Formula, Case, Functional, Remark, Result
wet-chemical oxidation of the silicon–germanium bond in SiH(GeH3)2–GeH3 (SiGe cluster model) by aqueous peracetic acid, "3 further explicit waters, etchant at 1 mol/L, multistep oxidation", r2SCAN-D4/SMD//B3LYP-D4, this method missed its lab check, "ΔGRC relative to isolated reactants (T = 25 °C) 23.4 kJ mol⁻¹; G(TS1) − ΣG(isolated reactants) at 25 °C (Si–O bond formation and 2 H transfers) 83.9 kJ mol⁻¹; ΔGIM relative to the sum of the isolated reactants (adduct intermediate, T = 25 °C) 82.2 kJ mol⁻¹; Gibbs energy of the second transition state relative to the separated reactants (Ge-O forms, Si-Ge breaks, O-O breaks and 2 H transfers, 25 °C) 76.6 kJ/mol; relative free energy of the product complex (PC) at 25 °C, with the sum of the isolated reactants set to zero -375.9 kJ mol⁻¹"
reaction RuCp2* → Ru(Cp)* + (Cp)* on Ru/Si-terminated CsCl-type RuSi(110), -, rev-vdW-DF2, this method puts whole depositions too far uphill, energy of reaction with all species adsorbed separately -0.91 eV
the gas-phase dissociation AsHMe⁻ → AsH⁻ + CH3, -, ωB97M-V//ωB97X-D3(BJ), not checked against measurements, fragmentation energy at 0 K 2.35 eV
"Ca and Si co-doped wurtzite AlN (8.33% and 8.33% of cation sites, respectively)", "(0001) film at +1% biaxial strain, one quasi-random Al40Ca4Si4N48 cell, single domain", r2SCAN+rVV10, not checked against measurements, "e33 piezoelectric coefficient 1.72 C/m2; e31 piezoelectric coefficient -0.49 C/m2; e15 piezoelectric coefficient -0.30 C/m2; e31,eff of a substrate-clamped thin film -1.09 C/m2"
hydrolytic Si–Cl scission in SiCl2(OH)-Cl by H3O⁺ under acidic aqueous conditions, "3 further explicit waters, etchant at 1 mol/L, associative path", DLPNO-CCSD(T)/CBS//B3LYP-D4 plus ωB97M-V/SMD solvation, "this method missed its lab check; probably too high, as the hydronium must stay beside the bond", "ΔGRC relative to isolated reactants (T = 25 °C) 37.0 kJ mol⁻¹; ΔG‡(TS1) vs. separated reactants (Si–O formation, 25 °C) 78.6 kJ mol⁻¹; ΔG for forming the first intermediate, an adduct, from the separate reactants at 25 °C 72.4 kJ mol⁻¹; Gibbs free energy of the second intermediate (adduct) relative to the separated reactants at 25 °C 70.1 kJ mol⁻¹; TS3 free energy vs. free reactants (Si-Cl bond rupture, 25 °C) 76.1 kJ mol⁻¹; relative free energy of the product complex (PC) at 25 °C, with the sum of the isolated reactants set to zero 34.0 kJ mol⁻¹"
gas-phase dissociative ionization e⁻ + ZnCl(dmae) → Zn(dmae)⁺ + Cl + 2 e⁻, dmae: 2-dimethylaminoethoxo, ωB97M-V//ωB97X-D3(BJ), not checked against measurements, thermochemical reaction threshold ΔE(0 K) 11.30 eV
reaction Sc(MeCp)3* → Sc(MeCp)2* + (MeCp)* on Al/Sc-terminated Al3Sc(111), -, RPBE//rev-vdW-DF2, this method puts whole depositions too far uphill, energy of reaction with all species adsorbed separately -0.15 eV
bare C54-TiSi2(001), "surface Si atom (bonded to 2 Si and 4 Ti, and to B of the adsorbate; 0.1 Å below the adsorbate-free surface's top heavy atom) beside intact adsorbed BCl3, coverage 0.64 per nm²", PBEsol ΔSCF on r2SCAN+rVV10 geometries, "its lab check passed, but had no case like this; the thin slab distorts; the surface is metastable, as it has a lower form", Si 2p3/2 core-electron binding energy (CEBE) from EF on a scale anchored to one measured line 99.11 eV; Si 2p3/2 binding energy shift relative to the substrate peak -0.05 eV